HfSiO4 [I41/amd], interstitial K by DD-RSH-CAM -> distance between K and its nearest neighbor O in the +1 charge state 2.21 angstrom
wurtzite ZnO [P6_3mc], Hf replacing Zn (HfZn), energetically preferred configuration in each charge state by r²SCAN (remark: not checked against measurements) -> min eig(P_ij), elastic dipole tensor, q = +2, E_F − E_VBM = 0 (positive for expansion) 8.8 eV, elastic dipole tensor, middle principal component, q = +2, E_F at VBM, positive if the defect expands the lattice 13.7 eV, maximum principal elastic dipole, charge +2, E_F − E_VBM = 0 (positive for expansion) 13.7 eV
clean tungsten (110) surface, reaction MoO2Cl2 → MoO2Cl* + Cl* at a full inhibitor layer of dichlorodimethylsilane (bound by SiMe2Cl2 → SiC2H6* + 2 Cl*; 2.0 per nm²), less one molecule per cell,, 1.48 nm² surface unit cell, gas-phase pressure of 10 Pa by transition-state theory on r2SCAN+rVV10 (remark: not checked against measurements; the product can fall back, so it assumes a further step that takes 1 s; with estimated vibrations) -> base-10 logarithm of the per-site net rate in s⁻¹ at 250 °C, assuming no competing reactions -4.7, base-10 logarithm of the per-site net rate in s⁻¹ at 400 °C, assuming no competing reactions -3.6, base-10 logarithm of the per-site net rate in s⁻¹ at 550 °C, assuming no competing reactions -3.0
N on O's site in amorphous InGaZnO4 of low density (4.75 g/cm³), at an O site originally bonded to Ga at 1.86 Å, Zn at 1.96 Å, Zn at 2.00 Å, Zn at 2.07 Å by HSE (remark: a learned potential made the glass; not checked against measurements, and a related check on crystals missed; a single hole may be bound too weakly; one site in one model) -> defect correlation energy U_eff 0.34 eV
GaAs (F-43m) with S on 3.7% of the As sites (8.1×10²⁰ cm⁻³), periodic array of neutral dopants, at the undoped r2SCAN lattice, no spin-orbit coupling by HSE06 on r2SCAN geometries (remark: not checked against measurements) -> free electrons per dopant 1, calculated E_C − E_V of the undoped host 1.318 eV
gaseous Co(tBu-dad)⁻, quintet, anion of: (1,4-di-tert-butyl-1,4-diazabutadiene)cobalt by ωB97X-D3(BJ) (remark: a ground state's spin is unsure) -> E_ZPE 7.824 eV
In-Ga-O in the amorphous phase (In:Ga at. ratio 2:1), O atom (bonded to 2 In and 1 Ga; 3.22 Å from the defect) at interstitial H (charge -1; as H on metal; nearest metals In at 1.9 Å, In at 2.0 Å, In at 2.4 Å, Ga at 2.7 Å and Ga at 3.2 Å) by LAK on r2SCAN geometries (remark: such values missed their lab check; a learned potential made the glass; usually not the lowest form at this charge) -> NQCC C_Q for ¹⁷O 3.18 MHz
PbPt2O4 [P-1], r2SCAN-optimized geometry with lattice parameters a < b < c by r2SCAN + SOC + Boltzmann transport with a constant relaxation time (remark: the same calculation in r2SCAN missed its lab check on Hall coefficients for a constant mean free path; so anisotropic that a polycrystal's value can lie far from the mean) -> ordinary R_H at 295 K (low-field limit, directional average, negative if electron-like) -1.60 ×10⁻¹⁰ m³/C
Si0.5Ge0.5(100) 2×1 with a single H bonded to each dimer atom, etch step (*Ge)2(*SiH)GeH + HF(g) → (*Ge)2GeHF + *SiH2 (HF breaking the Ge-Si dimer bond), simulation cell with a 1.22 nm² cross-section parallel to the surface by r2SCAN+rVV10 (remark: one random arrangement of the alloy) -> Ge-F separation at the saddle point (bond formed in the reaction) 2.25 angstrom, Si-H separation at the saddle point (bond formed in the reaction) 2.03 angstrom, r(F-H) at the TS, bond broken 1.01 angstrom, r(Ge-Si) at the TS, bond broken 3.30 angstrom, minimum possible magnitude of the TS imaginary frequency 244 1/cm
AlMe3 adsorbed on bare Pt(111), intact molecule, surface coverage 0.94 nm^-2 by RPA@PBEsol//r2SCAN+rVV10 (remark: not checked against measurements; counts from the monomer, though the vapour can be largely dimers; at best metastable, as a reacted form is lower in r2SCAN+rVV10) -> energy of adsorption, negative when adsorption is favorable -0.36 eV
single H atom inserted into amorphous TaN, single cell, lowest-energy site, Ta neighbors at 1.88, 2.06 and 2.22 Å, no ZPE by r²SCAN (remark: not checked against measurements; a learned potential made the glass) -> E_sol (most stable site, per atom, vs. H2 gas) -0.55 eV
bare Ru(0001), reaction [C4H11O3P]* + Ru(chd)(CO)3 → [C4H11O3P]Ru(chd)(CO)2* + CO (Ru(chd)(CO)3 = tricarbonyl(1,3-cyclohexadiene)ruthenium) at a full inhibitor layer of butylphosphonic acid (bound by BuPO3H2 → PC4H10O3* + ½ H2; 5.7 per nm²), 1.57 nm² cell by optB88-vdW//r2SCAN+rVV10 (remark: not checked against measurements; from a constrained structure, not a true saddle; the reference layer relaxed to a lower form) -> apparent barrier (transition state vs. separated reactants) 7.09 eV, E_a from the adsorbed state 7.73 eV
OH-terminated amorphous SiO2 (4.1 OH nm⁻²), reaction O-[C3H9Si]* + Ir(acac)3 → O-Ir(acac)2* + [C3H9Si]acac (Ir(acac)3 = tris(acetylacetonato)iridium) at a full inhibitor layer of (dimethylamino)trimethylsilane (bound by SiMe3(NMe2) + H* → SiC3H9* + C2H7N; 2.8 per nm²), less one molecule per cell,, cell footprint 1.45 nm² by rev-vdW-DF2//r2SCAN+rVV10 (remark: not checked against measurements; a higher saddle may lie on the way; one patch of a glass that a learned potential made; the slab has a lower form) -> apparent barrier (transition state vs. separated reactants) 2.61 eV, E_a from the adsorbed state 3.30 eV
HfO2/SiO2 on Si(001) (model 2), mean line of the regular O atoms inside the amorphous HfO2 in a stack by PBEsol ΔSCF on HSE06 geometries (remark: one small model of the interface; includes this model's interface dipole) -> O 1s peak position in binding energy (zero at the Si VBM, one-point experimental calibration) 531.03 eV
A15 Mo3Ge, r²SCAN geometry by r2SCAN + Boltzmann transport with a constant mean free path (remark: this method missed its lab check; the mean Hall coefficient's sign depends on the scattering that is assumed; the bands' parts of the mean Hall coefficient nearly cancel, so unequal scattering could change even its sign) -> 295 K ordinary Hall coeff. (low field, − for electrons, + for holes) -0.500 ×10⁻¹⁰ m³/C
4H-SiC [P63mc], interstitial C next to interstitial N, 4H polytype, charge 0, spin 1/2, about C1 symmetry, nucleus: C with 2 C at 1.43 to 1.50 Å and 1 Si at 1.72 Å, part of the defect and with the most spin by HSE (remark: this charge is never the stable one) -> principal ¹³C hyperfine coupling constant of smallest magnitude 4.29 MHz, middle principal component of the carbon-13 HFC tensor (ordered by magnitude) 5.51 MHz, ¹³C hyperfine principal value A_zz (largest in magnitude) 157 MHz, core contribution to A_iso(¹³C) -59.0 MHz
HF2⁻-mediated Sc–N bond scission in the ScN model cluster Sc(OH)2(H2O)-NHSc(OH)2(H2O) in water, 3 additional explicit waters, etchant concentration 1 mol/L, via initial coordination of the entering group to the metal by ωB97M-V/SMD//B3LYP-D4 (remark: this method missed its lab check; the metal has fewer neighbors than in many solids, so may react far more easily than its film; the metal may hold too few waters; ωB97M-V's barriers on metals are below measured ones; forms with a further bridge, which can be much lower, were left out) -> activation free energy at 25 °C (largest rise from the reactants or any earlier minimum) 51.8 kJ/mol, log10 of the Eyring rate constant per bond (s⁻¹) at 25 °C and 1 M etchant 3.7
surface-fluorinated β-Ga2O3(010), 11.6 F nm⁻², ligand transfer F* + Zn(C2H5)2 → C2H5* + ZnF(C2H5), which hands C2H5 to a top Ga atom (originally bonded to 3 F and 2 O), simulation cell with a 1.37 nm² cross-section parallel to the surface by RPBE//r2SCAN+rVV10 (remark: not checked against measurements; its electronic state is in doubt; the surface is metastable, as it has a lower form) -> adsorption energy E_ads prior to reaction, with negative values for exothermic adsorption 0.59 eV
ionizing electron–In(OSiH3) collision yielding neutral In, a rearranged SiH3O cation and 2 free electrons in the gas phase by r2SCAN-D4//ωB97X-D3(BJ) (remark: not checked against measurements) -> reaction threshold energy from thermochemistry at 0 K 10.69 eV
Cl at the Cu(111)/Al-terminated wurtzite AlN(0001) coincidence interface, most stable interstitial site, 0.72 nm² per solute atom, 13:9 coincidence of surface unit cells, 13.9° in-plane rotation, strain in AlN of -2.2% and -2.2% by r²SCAN (remark: not checked against measurements; an idealized interface, with no sites tried inside the AlN) -> solute segregation energy, referenced to a substitutional site in bulk Cu (negative values favour segregation) -0.19 eV
gaseous TaCl3(NMe2)⁻, singlet, anion of: trichloro(dimethylamido)tantalum by B2GP-PLYP-D3(BJ)//ωB97X-D3(BJ) (remark: a ground state's spin is unsure) -> E_el(S = 1) − E_el(S = 0) 0.11 eV
gaseous Mo(iPrCp)H2, name: dihydrido(isopropylcyclopentadienyl)molybdenum by PBE0-D3(BJ)//ωB97X-D3(BJ) (remark: not checked against measurements; a ground state's spin is unsure) -> AEA 1.05 eV, vertical photodetachment energy of the anion 1.23 eV
gas-phase ion-pair formation e⁻ + BH2(tBu) → BH2⁻ + tBu⁺ + e⁻ by PBE0-D3(BJ)//ωB97X-D3(BJ) (remark: not checked against measurements; a ground state's spin is unsure) -> reaction threshold energy from thermochemistry at 0 K 10.23 eV
clean Ru(0001) vs. amorphous Al2O3 with 7.2 OH/nm², initial uptake of tricarbonyl(trimethylenemethane)ruthenium after the inhibitor aniline (100 Pa; a full layer wherever it stays), gas-phase precursor at a pressure of 10 Pa by transition-state theory on rev-vdW-DF2//r2SCAN+rVV10 (no better than guessing on published processes) (remark: this method missed its lab check on sticking probabilities; first steps on ideal surfaces, not a film's selectivity; one patch of a glass that a learned potential made; the limits are for a further step that takes 1 s or no time; the slab has a lower form; this approach missed its lab check on selectivity; uptake on Ru(0001) may be too high) -> minimum log10 ratio of the uptake rate on Ru(0001) to that on Al2O3 at 150 °C 9.8, minimum log10 ratio of the uptake rate on Ru(0001) to that on Al2O3 at 250 °C 9.0, minimum log10 ratio of the uptake rate on Ru(0001) to that on Al2O3 at 350 °C 8.5, upper bound on log10 of the uptake-rate ratio, Ru(0001) to Al2O3, at 150 °C 13.6, upper bound on log10 of the uptake-rate ratio, Ru(0001) to Al2O3, at 250 °C 12.2, upper bound on log10 of the uptake-rate ratio, Ru(0001) to Al2O3, at 350 °C 12.0
a regular O atom near the interface of amorphous HfO2 on amorphous InGa3Zn2O8, 6.3 Å into the amorphous InGa3Zn2O8 from interface 1, total charge +1, reaction: O-H → H on another O, sought towards the channel's middle by r²SCAN (remark: one path at one site in one model; not checked against measurements) -> forward activation energy 0.04 eV, reverse energy barrier 0.05 eV, E_FS − E_IS -0.01 eV
In2O3(111) (bixbyite, Ia-3, fluorinated surface, 3.4 F/nm²), reaction In* + F* + Si(CH3)3(OCH3)(g) → In(OCH3)* + SiF(CH3)3(g) at a top In atom (originally bonded to 3 O and 3 F), simulation cell with a 1.78 nm² cross-section parallel to the surface by ωB97M-V//r2SCAN+rVV10 (remark: not checked against measurements) -> reaction energy for uptake of the ligand -0.50 eV
wurtzite BeO [P63mc], Cl on O's site by DD-RSH-CAM (remark: this method missed its lab check) -> maximum stable charge state 1 e, lowest stable defect charge state -1 e
fluorine interstitial defect in amorphous In-Ga-Zn oxide of metal composition In:Ga:Zn = 4:2:3, averaged over sites, E_F = CBM, ½F2 reference by HSE06 (relaxed in HSE06) (remark: a learned potential made the glass; not checked against measurements) -> formation energy of the defect in the -1 charge state -3.15 eV
gas-phase reaction HfCl3(NEtMe) → HfHCl3 + MeN=CHMe by transition-state theory on r2SCAN-D4//PBE0-D3(BJ) (remark: not checked against measurements; the saddle lies below the separated products) -> log10[k∞(200 °C)/s⁻¹] -6.5, log10[k∞(300 °C)/s⁻¹] -3.1, log10[k∞(400 °C)/s⁻¹] -0.6
Σ3 ATGB with boundary planes (77-5) and (-1 -1 11) and tilt axis [1-10] in cubic rock-salt MgO by GGA-PBEsol (remark: from thin grains and few k-points, so it can be tenths of an eV off; the two grains' band edges are offset, which narrows the gap; a lower structure may exist) -> position of the highest occupied level relative to the bulk valence band edge 0.37 eV, lowest empty level referenced to the bulk CBM -1.13 eV
hydrogen-passivated Si(100)-2×1 surface with one H bonded to each dimer Si atom, reaction Si-H* + SiHCl3 → Si-Cl* + SiH2Cl2 (ligand's swap with surface hydrogen), calculated in a cell of 1.18 square nanometers by transition-state theory on HSE06-D3(BJ)//r2SCAN+rVV10 (remark: not checked against measurements) -> log10 reaction rate (s⁻¹ per free site, from the gas, 1 Torr, 100 °C) -14.5, log10 reaction rate (s⁻¹ per free site, from the gas, 1 Torr, 200 °C) -11.1, log10 reaction rate (s⁻¹ per free site, from the gas, 1 Torr, 300 °C) -8.9, log10 reaction rate (s⁻¹ per free site, from the gas, 1 Torr, 400 °C) -7.3, log10 k for the surface reaction of the adsorbed reactant (k in s⁻¹, 100 °C) -8.7, log10 k for the surface reaction of the adsorbed reactant (k in s⁻¹, 200 °C) -4.2
amorphous Si40O70 cell representing SiOₓ at x = 1.75, one H2O molecule, bottleneck geometry for a single cell: centre to nearest atom of the empty glass 1.98 Å, ring composition 7 Si and 6 O, shortest guest–glass separation H···O 1.80 Å by rev-vdW-DF2 on r2SCAN+rVV10 geometries (remark: not checked against measurements; the glass is a bond-switching model) -> activation energy for permeation, from the gas phase to the top of the easiest path through the glass 0.46 eV, diffusion activation energy E_D (maximum along the most favourable pathway through the glass, measured from the most stable site) 0.95 eV